Simulation summary

Q: What does DFT (PBEsol) give for Hg₄As₅P₃ (P1) (remark: doubtful)?
A: The hole eff. mass (directional harmonic avg.) is 0.481 m₀.

Task: estimate the HISS result for CaCuSn (P4/nmm).
Answer: lowest zone-center optical phonon frequency (negative if imaginary) 55.14 cm^-1

Q: What does DFT (PBEsol) give for Pb₅Se₄Te (I4/mmm)?
A: The bulk elastic modulus is 51 GPa.

Task: estimate the vdW-DF-C09 result for NbIrZn (P6̄2m).
Answer: D(E) averaged from about 0.2 eV below to about 0.2 eV above EF 0.827 states/eV per atom

Q: What does PBEsol+DMFT give for Sc₃CoAl₃Ga₂ (P6̄2m)?
A: The largest lasting magnetic moment of any d shell in the paramagnetic regime is 0.109 μB, the maximum instantaneous local moment of a d shell is 1.389 μB and the ratio of the quasiparticle effective mass to the band mass is 1.100.

Q: What does r2SCAN+rVV10 give for Sn4SeTe7 (Cm) (on the lattice of Mo4SeTe7)?
A: The D(E) averaged from about 0.4 eV below to about 0.4 eV above EF is 0.521 states/eV per atom.

Q: What does rVV10 give for Sr2TeBr2 (R-3m)?
A: The bulk elastic modulus is 21 GPa.

Task: estimate the PET-OMat-S (machine-learned potential) result for ScAgAu (I4mm).
Answer: elastic constant C44 52.25 GPa and ν_VRH 0.315

Task: estimate the PET-OMAD-S (machine-learned potential) result for Mo₄Ru₃Al (P4/mmm).
Answer: lowest zone-center optical phonon frequency (negative if imaginary) 72.29 cm^-1

Task: estimate the SevenNet-0 (machine-learned potential) result for Ga₃AlP₄ (P4̄m2) (+1.5% biaxial strain in the (001) plane).
Answer: atomic volume 21.1 Å3/atom

Q: What does DFT (PBEsol) give for MgCrTeO₆ (P312)?
A: The bulk elastic modulus is 129 GPa.

Q: What does DFT (PBEsol) give for magnesium sulphate (Cmcm) (remark: doubtful: two programs disagree under PBEsol)?
A: The average κL at 300 K is 4.365 W m-1 K-1 and the average lattice thermal conductivity of the isotopically pure crystal at 300 K is 4.390 W m-1 K-1.